Within SG4, La3Rh2NiSn3 in P-62m is found to have a mean atomic volume of 21.8 Å³/atom.
monoclinic HfZr2S2Te4 in Cm (+1.2% biaxial strain in the (001) plane) was studied in r2SCAN+D3(BJ), where its mean atomic volume equals 29.0 Å³/atom.
rhombohedral HfTa2VC3 in R3m (-1% biaxial strain in the (0001) plane) was studied in MACE-MPA-0 (machine-learned potential), where its energy relative to the unstrained structure equals 4.110 meV per atom and its half-trace of the in-plane stress tensor (compression negative) equals -5.540 GPa.
Within HSE06 hybrid DFT, monoclinic NiN4H6O4 in C2/m (at 4 GPa) is found to have a theoretical lowest direct band-gap energy E_dir of 3.296 eV and a median optical transition energy E_med of 8.582 eV.
MgTiBr6 in R-3 was studied in WC, where its compression modulus equals 30 GPa.
CsICl6 in R-3 (-3% biaxial strain in the (0001) plane) was studied in DD-RSH-CAM, where its theoretical lowest direct band-gap energy E_dir equals 4.448 eV and its median optical transition energy E_med equals 6.871 eV.
Within DFT-LDA, orthorhombic CISb in Pmmn is found to have an average electron effective mass of 0.82 m_0.
Within MACE-MPA-0 (machine-learned potential), trigonal Cd3Hg2ZnSe6 in P3m1 is found to have a mean atomic volume of 29.4 Å³/atom.